{"formula": "Ti2Ni3Zn", "sg": "P63/mmc", "case": "(10-11) surface", "xc": "r2SCAN", "work function Φ [eV]": 3.7}
{"formula": "LaPt2Si2(201) surface", "sg": "P4/nmm, tetragonal", "xc": "r2SCAN", "work function Φ [eV]": 3.4}
{"formula": "Sc4SiS2(011) surface", "sg": "Cmcm, orthorhombic", "xc": "r2SCAN", "work function Φ [eV]": 2.7}
{"formula": "Nb6PdPt(111) surface", "sg": "Pm-3, cubic", "xc": "r2SCAN", "work function Φ [eV]": 3.8}
{"formula": "Pr2Pt3(010) surface", "sg": "Cmce, orthorhombic", "xc": "r2SCAN", "work function Φ [eV]": 4.0}
{"formula": "SrRh3Ge2(10-11) surface", "sg": "P6/mmm, hexagonal", "xc": "r2SCAN+rVV10", "work function Φ [eV]": 4.3}
{"formula": "HfTi2C", "sg": "Cmmm", "case": "(150) surface", "xc": "r2SCAN", "work function Φ [eV]": 3.9}
{"formula": "SrPdAl6(111) surface", "sg": "P4/mmm, tetragonal", "xc": "r2SCAN", "work function Φ [eV]": 3.9}
{"formula": "orthorhombic Pt3Si(021) surface", "xc": "r2SCAN", "work function Φ [eV]": 5.3}
{"formula": "Tb2PdAl4Ge2(100) surface", "sg": "I4/mmm, tetragonal", "xc": "r2SCAN", "work function Φ [eV]": 4.0}
{"formula": "SnGe3(210) surface", "sg": "P-4m2, tetragonal", "xc": "r2SCAN", "work function Φ [eV]": 4.6}
{"formula": "Ti4Ni4Ge7(411) surface", "sg": "I4/mmm, tetragonal", "case": "ISPIN = 1", "xc": "r2SCAN", "work function Φ [eV]": 4.7}
{"formula": "Tc3Pd(0001) surface", "sg": "P63/mmc, hexagonal", "xc": "r2SCAN", "work function Φ [eV]": 5.1}
{"formula": "TiPtAl(0001) surface", "sg": "P63/mmc, hexagonal", "xc": "PBEsol", "work function Φ [eV]": 3.7}
{"formula": "Ti2InN(10-10) surface", "sg": "P63/mmc, hexagonal", "xc": "r2SCAN", "work function Φ [eV]": 3.9}
{"formula": "Nowotny phase Nb5Si3N(0001) surface", "xc": "r2SCAN", "work function Φ [eV]": 3.5}
{"formula": "ScHf(11-20) surface", "sg": "P-6m2, hexagonal", "xc": "r2SCAN", "work function Φ [eV]": 3.2}
{"formula": "GdRh2", "sg": "Fd-3m", "case": "(100) surface", "xc": "r2SCAN", "work function Φ [eV]": 3.6}
{"formula": "Hf4CuSi4(112) surface", "sg": "C2/m, monoclinic", "xc": "r2SCAN", "work function Φ [eV]": 4.2}
{"formula": "Hf2NbGe2(221) surface", "sg": "P4/mbm, tetragonal", "xc": "r2SCAN", "work function Φ [eV]": 4.1}
{"formula": "Zr2RhGe2(20-1) surface", "sg": "C2/m, monoclinic", "xc": "r2SCAN", "work function Φ [eV]": 3.7}
{"formula": "BaAg2In2(013) surface", "sg": "Pnma, orthorhombic", "xc": "r2SCAN", "work function Φ [eV]": 3.3}
{"formula": "TbNiGe2(131) surface", "sg": "Cmcm, orthorhombic", "case": "ISPIN = 1", "xc": "r2SCAN", "work function Φ [eV]": 4.1}
{"formula": "Ta8Rh(301) surface", "sg": "I4/mmm, tetragonal", "xc": "r2SCAN", "work function Φ [eV]": 4.7}